First-principles data

Q: What does GGA-PBE give for InBN₂ (No. 160)?
A: The reciprocal of the direction-averaged inverse hole effective mass is 0.240 m_0.

Q: What does GGA-PBE give for RbLiNb₂O₆ (No. 146)?
A: The reciprocal of the direction-averaged inverse hole effective mass is 3.114 m_0.